First-principles data

Formula; Space group; System; Functional; Remark; Result
anatase TiO2; I41/amd; vanadium (V, which isn't a vacancy) on Ti's site, net spin 1 μB at charge 0 and 2 μB at charge -1; HSE06 hybrid DFT; such energies were too low in their lab check; vertical photoionisation energy for electron release from charge state -1 1.68 eV
Si(100)-(2×1) surface made up of H–Si–Si–NH₂ dimers with all NH₂ groups on one side of the row; -; band of the Si-H stretch of SiH bonded to three Si (one mode per cell) at the reacting site after the step N-H* + Hf(NEtMe)4 → N-Hf(NEtMe)3* + HNEtMe, A_cell = 1.2 nm²; DFT (PBEsol); "not checked against measurements; the product may have lower forms; rough, from few k-points"; IR intensity per cell summed over both in-plane directions 26 km/mol
F-terminated α-Al₂O₃(0001) (10.2 F/nm²); -; top Al atom (originally bonded to 3 F and 3 O) carrying 1 CF3COO (the surface has 1 F fewer), surface: rebuilt, cell area: 1.37 nm²; r²SCAN+rVV10; the surface has many rebuilt forms, and lower ones may exist; "atomic charge of Al from Bader analysis 2.62 e; total Bader charge of the ligands -0.85 e; displacement of the Al atom away from the surface 0.06 Å; minimum Al-surface bond length 1.76 Å; residual coordination number of the Al atom to the surface 5"
amorphous Ta₃N₅ with one added Ni atom; -; lowest-energy site per supercell, averaged over supercells; HSE06 on r²SCAN geometries; "not checked against measurements; a learned potential made the glass; charge or spin leaves the guest in some cells; an electronic state is unsure"; (+/0) defect level above the top of the valence band 1.83 eV
amorphous As2Se3; -; reaction As-As + HF → As-F + H-As of one molecule with one As-As bond, at one 2.57 Å bond picked for a low product, with the attacked As bonded to 2 Se and 1 As, and the leaving As to 2 Se and 1 As at angles of 97° and 98° to the bond, at the transition state; r²SCAN+rVV10; "a learned potential made the glass; other bonds change too; a higher saddle may lie on the way"; "partial charge of the attacked arsenic from Bader analysis 0.46 e; net Bader charge on the departing As 0.39 e; Bader charge on the F atom of the molecule -0.72 e; q_Bader(transferred H) 0.17 e"
CH₂ adsorbate on tetragonal WSi₂(112) (Si termination) precovered with CH₃ at 4.8 nm⁻²; -; lateral cell area: 1.24 nm²; RPBE//rev-vdW-DF2; the same calculation in rev-vdW-DF2 missed its lab check on clean surfaces; E_form using CH₄ gas and H₂ gas as references 1.55 eV
initially bare cubic TaN(100), then modified (N replaced by O: 5.2 per nm²); -; recoil ejection of O from the surface, kick along the outward normal to the O atom, which has 2 O-Ta bonds to the surface and is outermost, 0.77 nm² cell at 0 K, one trajectory after a recoil of 9.127 eV; r²SCAN molecular dynamics; -; "ΔE_pot(t = 5.32 fs) 1.96 eV; ΔE_pot(t = 11.77 fs) 4.85 eV; ΔE_pot(t = 20.36 fs) 6.37 eV; ΔE_pot(t = 29.19 fs) 6.98 eV; ΔE_pot(t = 43.96 fs) 7.56 eV; ΔE_pot(t = 58.46 fs) 7.68 eV"
hexagonal La2O3; P-3m1; Al on La's site next to a vacancy of O, charge +2, on the O site with 6 La at 2.73 Å and the O site with 4 La at 2.37 to 2.45 Å, atom: Al with 4 O at 1.80 to 1.82 Å, part of the defect; HSE06 ΔSCF on r²SCAN geometries; such values missed their lab check, which had only other elements; Al 2p XPS chemical shift vs. Al on the La site (q = 0) 0.10 eV
bare m-ZrO₂(-111) surface; -; "N atom (bonded to 2 C and Zr, and to Zr of the surface; one of 2 alike) of intact adsorbed Zr(NEtMe)4, surface coverage 0.75 nm⁻²"; HSE06 ΔSCF on r²SCAN+rVV10 geometries; not checked against measurements; ΔBE(N 1s) vs. N bonded to 2 C and Zr in Zr(NEtMe)4(g) -0.09 eV
Zn-doped wurtzite BeO with Zn on 16.7% of cation sites; -; stress-free, one Be₄₀Zn₈O₄₈ SQS, homogeneous ferroelectric reversal along the path through the layered-hexagonal nonpolar reference; HSE06 on r²SCAN+rVV10 geometries; -; calculated band-gap energy (at the transition state) 5.96 eV
O vacancy with added 2 H near the interface of SiO2 on the polar faces of 4H-SiC; -; 3.1 Å into the a-SiO₂ from interface 1, (0001) Si face of 4H-SiC in contact with SiO₂; HSE06 hybrid DFT; "one site in one model; shallow levels aren't counted; its depth differs with its charge"; "stable charge state at the VBM of 4H-SiC 2 e; q(E_F = E_C), 4H-SiC 0.00 e"
gaseous Sn(iPr)(NMe2); -; name: (dimethylamido)(isopropyl)tin; G0W0@ωB97X-D3(BJ)//ωB97X-D3(BJ); not checked against measurements; "E_B of occupied level 14 (numbered from the HOMO, degenerate levels grouped) 16.2 eV; E_B of occupied level 15 (numbered from the HOMO, degenerate levels grouped) 18.8 eV; E_B of occupied level 16 (numbered from the HOMO, degenerate levels grouped) 20.0 eV; E_B of occupied level 17 (numbered from the HOMO, degenerate levels grouped) 22.1 eV; E_B of occupied level 18 (numbered from the HOMO, degenerate levels grouped) 22.7 eV; E_B of occupied level 19 (numbered from the HOMO, degenerate levels grouped) 24.4 eV"
amorphous indium gallium zinc oxide with an atomic ratio of In:Ga:Zn = 2:1:2; -; no defects, quench #6; LAK ΔSCF on r²SCAN geometries; "such values missed their lab check; a learned potential made the glass"; "change in the mean O 1s − In 3d binding energy difference relative to crystalline In₂O₃ 0.06 eV; change in the mean core-level separation E_b(O 1s) − E_b(Ga 2p) compared with the β-Ga₂O₃ crystal -0.31 eV; change in the mean O 1s − Zn 2p binding energy difference relative to crystalline ZnO -0.29 eV"
(Zn, Ta) co-doped rutile TiO₂ with 1 Zn and 2 Ta on Ti sites in 16 formula units; -; lowest-energy config. found, stress = 0, SG Cm, ideal rutile axes, a ≤ b; PBEsol on r²SCAN+rVV10 geometries; "not checked against measurements; the rutile cell can't hold a distortion that may lower it"; "average Born effective charge of Zn along the a axis 2.66 e; avg. Zn Born effective charge (BEC, bb component) 2.66 e; mean Z*_cc(Zn) 2.80 e; average Born effective charge of O along the a axis -3.02 e; avg. O Born effective charge (BEC, bb component) -3.02 e; mean Z*_cc(O) -3.62 e"
reaction MoH2Cp2* → MoH2(cyclo[CCHCHCHCH])(Cp)* + H* on Mo(110) precovered with 1.7 (Cp) per nm²; -; lateral cell area: 1.75 nm²; harmonic transition-state theory on optB88-vdW//rev-vdW-DF2; "the same calculation in rev-vdW-DF2 missed its lab check on clean surfaces' barriers; an adsorbate's ring lies on the surface, and has nearly left its metal; may be too fast, as any rise to the separated fragments isn't counted"; "base-10 logarithm of the forward reaction rate constant in s⁻¹ at 200 °C 3.6; base-10 logarithm of the forward reaction rate constant in s⁻¹ at 300 °C 5.3; base-10 logarithm of the forward reaction rate constant in s⁻¹ at 400 °C 6.4"
gas-phase reaction [Ga(SiH3)3]2 → 2 Ga(SiH3)3; -; -; a collision-limit estimate on CCSD(T)//PBE0-D3(BJ); not checked against measurements; "maximum possible log10 k∞ at 200 °C, k∞ in s⁻¹ 9.3; maximum possible log10 k∞ at 300 °C, k∞ in s⁻¹ 11.0; maximum possible log10 k∞ at 400 °C, k∞ in s⁻¹ 12.2"
amorphous Ga-Zn mixed oxide with a molar Ga-to-Zn ratio of 1:2; -; "H atom (neighbours Zn at 1.70 Å (which has 3 O), Zn at 1.73 Å (2 O); nearest O at 2.75 and 2.79 Å) at an O vacancy holding two H (charge 0; as two H on metals; the missing O was bonded to 4 Zn; nearest metals Zn at 1.6 Å, Zn at 1.8 Å, Zn at 2.3 Å, Zn at 2.6 Å and Zn at 3.4 Å)"; LAK on r²SCAN geometries; "such values missed their lab check, which had only other elements; a learned potential made the glass"; "electric quadrupole coupling constant C_Q of the ²H nucleus 0.056 MHz; quadrupolar asymmetry 0.42"
bare Pt(111); -; ordered monolayer of the phosphonic acid C12H27O3P (R-PO(OH)2 → RPO3H* + ½ H2, R = dodecyl), 5 molecules per nm², 1 per cell; r²SCAN+rVV10 on rev-vdW-DF2 geometries; not checked against measurements; substrate workfunction (WF) before SAM deposition 5.84 eV
cubic ScAl; Pm-3m, no. 221; freestanding NW (wire axis ∥ [111], D = 0.77 nm), wire stoichiometry Al₇Sc₇, 14 atoms in the 1D unit cell; r2SCAN meta-GGA; "partly reconstructed from the ideal cut; magnetic here, unlike the bulk, perhaps spuriously"; N(E_F) 0.244 states/(eV atom)
hexagonal Ru; P6₃/mmc, no. 194; cleavage along a (0001) plane doped with Mo at Ru sites, 3.95 Mo atoms/nm² (1 per 4 primitive surface cells), charge-neutral supercell, cleaved between atomic layers 2.13 Å apart; r2SCAN meta-GGA; not checked against measurements; "change in rigid work of separation per Mo atom relative to the pure crystal 0.07 eV; maximum traction under rigid separation 39.6 GPa; relative shift of the maximum traction from the pure-crystal value -0.1 %"
aqueous [Pb(SO4)2(H2O)3]²⁻; -; "roughly square pyramidal, singlet, ligand bound by 2 sulfuryl O; ligand, in any protonation state: sulfate"; ωB97M-V/SMD//B3LYP-D4 with no outer waters; -; "E(HOMO) -9.612 eV; LUMO energy (may be a diffuse state) 0.754 eV; solvation energy ΔE_solv in implicit solvent -849.3 kJ mol⁻¹; dipole moment (origin at the center of mass) 23.41 D"
hydroxylated monoclinic HfO2(-111), with 2.3 terminal OH and 2.3 bridging OH per nm²; -; "surface Hf atom (bonded to 6 O, and to N of the adsorbate; 1.5 Å below the adsorbate-free surface's top heavy atom) beside the adsorbed product of the step O-H* + Ta(NMe2)5 → O-Ta(NMe2)4* + HNMe2, coverage 0.76 per nm²"; r²SCAN+rVV10; the product may have lower forms; "shortest Hf–O bond length 2.04 Å; longest Hf–O bond length 2.21 Å; r(Hf_surf–N_ads) 2.36 Å"
hexagonal Ta₂AlC; P6₃/mmc, no. 194; yttrium dopant on an aluminum site (Y_{Al}); optB86b-vdW on r²SCAN geometries; not checked against measurements; dissolution energy of Y with elemental bulk Y and Al as reference states 1.80 eV
gas-phase abstraction Rh(acac)(cod) + CH3 → Rh(CH3C(O)CHC(CH2)O)(cod) + CH4; -; acac: acetylacetonate, cod: 1,5-cyclooctadiene; ωB97X-D3(BJ); -; "first product's Hirshfeld charge on rhodium 0.34 e; C–H internuclear separation for the new bond in the second-listed product 1.10 Å; BO_Mayer(C–H) of the new bond in product 2 1.00; Hirshfeld charge at the C center of the second product -0.17 e"